{"formula": "La2ZnGe3Si3", "sg": "Amm2", "xc": "revPBE", "volume [Å³/atom]": 22.1}